Computed values

We ran PBE+D3(BJ) on a 2D sheet of In$_{2}$SeS (parallel-stacked bilayer, Se on top of S) and found that its binding energy per unit area between the two layers is 0.184 J m-2. We ran HSE06@PBE on a 2D sheet of Bi$_{2}$Se$_{2}$Te (bilayer, one layer rotated by 180°, Se directly above Se) and found that its ionization potential (IP) is 6.03 eV. When tetragonal CuNi in No. 129 (m/n superlattice, m = 2, n = 2) is calculated with PET-OMat-S (machine-learned potential), the V/N is 11.2 Å^3/atom. We ran DFT-PBEsol on orthorhombic KTlOSe in No. 25 and found that its density of electronic states g(E) within roughly 0.4 eV on either side of the Fermi level is 0.251 states/eV per atom. When orthorhombic ZrTiNb$_{2}$Si$_{4}$ in No. 47 (m/n superlattice, m = 1, n = 1) is calculated with DFT (r2SCAN), the density of electronic states g(E) within roughly 0.4 eV on either side of the Fermi level is 0.447 states/eV per atom. When hexagonal WMoSe$_{2}$S$_{2}$ in No. 187 (m/n superlattice, m = 2, n = 2) is calculated with GFN1-xTB (tight binding) (remark: doubtful: it relaxed to a cell whose proportions differ from the given one's by over 8%), the CBM effective mass is 0.83 m_0. We ran DFT (LDA) on hexagonal BaSrPt$_{2}$As$_{2}$ in No. 187 (m/n superlattice, m = 4, n = 4) (remark: doubtful: differences from other cells or methods may come from unequal k-meshes, smearings or other settings) and found that its density of electronic states g(E) within roughly 0.4 eV on either side of the Fermi level is 0.564 states/eV per atom. When a 2D sheet of InTe (parallel-stacked bilayer, Te on top of In) is calculated with r2SCAN+rVV10, the ionization potential (IP) is 5.28 eV.